Relaxed structures from a DFT study of the etch step *NH + HCl(g) → Cl (held as an anion, near the surface but with no covalent bond to it) + *NH-H (HCl splitting its H-Cl bond) on AlN(10-10), with one OH on each top Al and one H on each top N

They can include metastable forms, forms that only their symmetry keeps from distorting, and reference structures, such as a clean host or a free molecule. Many lattices were held, and may come from another functional. Learned potentials proposed many of the starting structures, and made any amorphous part.

A slab (48 Al, 1 Cl, 25 H, 48 N and 12 O atoms), relaxed in r2SCAN+rVV10 with the first 66 atoms held:
134
Lattice="10.556 0 0 -4.6852 8.7729 0 0 0 27.5" pbc="T T F"
H 3.759 1.331 6
H 6.495 2.793 6.001
H -1.322 4.256 6
H 1.415 5.717 6.001
H 4.154 7.18 6
H -3.665 8.642 6.001
O 1.744 0.235 6.521
O 4.482 1.697 6.521
O 7.219 3.159 6.521
O -0.599 4.622 6.521
O 2.139 6.083 6.521
O 4.877 7.546 6.521
H 8.129 1.276 7.295
H 0.311 2.738 7.295
H 3.049 4.2 7.295
H 5.787 5.662 7.295
H -2.032 7.125 7.295
H 0.706 8.587 7.295
Al 1.382 0.71 8.15
N 8.305 0.917 8.241
Al 4.12 2.172 8.15
N 0.487 2.38 8.241
Al 6.857 3.634 8.15
N 3.225 3.842 8.241
Al -0.961 5.096 8.15
N 5.963 5.304 8.241
Al 1.777 6.558 8.15
N -1.856 6.766 8.241
Al 4.515 8.021 8.15
N 0.882 8.228 8.241
Al 6.636 0.75 9.088
N 3.014 0.944 9.072
Al -1.182 2.212 9.088
N 5.751 2.406 9.072
Al 1.556 3.675 9.088
N 8.489 3.868 9.072
Al 4.293 5.137 9.088
N 0.671 5.33 9.072
Al -3.525 6.599 9.088
N 3.409 6.792 9.072
Al -0.787 8.061 9.088
N -4.409 8.254 9.072
Al 0 -0.001 10.861
N 6.924 0.212 10.868
Al 2.738 1.462 10.861
N -0.894 1.675 10.868
Al 5.475 2.924 10.861
N 1.844 3.137 10.868
Al -2.343 4.386 10.861
N 4.582 4.599 10.868
Al 0.395 5.848 10.861
N -3.237 6.061 10.868
Al 3.133 7.31 10.861
N -0.499 7.523 10.868
Al 5.278 0.001 11.768
N 1.645 0.212 11.762
Al 8.015 1.463 11.768
N 4.383 1.675 11.762
Al 0.197 2.925 11.768
N 7.121 3.137 11.762
Al 2.935 4.387 11.768
N -0.697 4.599 11.762
Al 5.673 5.849 11.768
N 2.041 6.061 11.762
Al -2.145 7.311 11.768
N 4.778 7.523 11.762
Al 6.844 3.656 13.549
Al 4.503 8.044 13.55
Al 1.369 0.731 13.553
N 8.293 0.943 13.551
Al 4.106 2.192 13.553
N 0.479 2.407 13.56
N 3.209 3.865 13.561
Al -0.973 5.118 13.551
N 5.952 5.33 13.553
Al 1.763 6.578 13.551
N -1.866 6.792 13.556
N 0.868 8.252 13.556
Al 6.647 0.733 14.449
N 5.752 2.407 14.45
N -2.067 3.868 14.444
Al 4.307 5.117 14.444
N 3.413 6.789 14.444
N 3.013 0.947 14.456
Al -1.173 2.195 14.45
Al 1.568 3.648 14.472
N 0.675 5.322 14.453
Al -3.513 6.581 14.453
Al -0.779 8.043 14.459
N -4.407 8.254 14.452
Al -0.01 0.031 16.233
N 6.929 0.213 16.226
Al 2.74 1.467 16.247
N -0.895 1.681 16.225
Al 5.472 2.935 16.234
Al -2.35 4.403 16.225
N 4.586 4.598 16.232
Al 0.377 5.869 16.227
N 7.316 6.055 16.237
Al 3.124 7.338 16.218
N -0.505 7.517 16.241
N 1.854 3.132 16.292
N 1.659 0.183 17.073
N 4.416 1.64 17.073
N 7.141 3.11 17.072
Al 2.95 4.399 17.12
N -0.687 4.579 17.066
Al 5.685 5.84 17.136
N 2.054 6.04 17.064
N 4.793 7.501 17.069
Al 8.03 1.433 17.157
Al 0.184 2.9 17.189
Al -2.14 7.283 17.168
Al 0.614 8.736 17.155
H 1.543 0.49 18.049
H 6.961 3.426 18.032
H -0.878 4.909 18.022
H 1.848 6.417 18.002
H 4.583 7.857 18.013
H 4.203 1.816 18.07
O 0.848 8.095 18.74
O 8.237 0.865 18.777
O 0.188 2.422 18.834
O 5.749 5.226 18.777
O -2.061 6.669 18.784
O 3.389 4.155 18.86
H 4.3 4.524 19.089
H 8.959 1.297 19.257
H 0.959 2.24 19.395
H 3.219 3.252 19.371
H 6.397 5.607 19.384
H -1.524 7.145 19.427
H 1.419 8.56 19.361
Cl 2.962 1.585 19.97
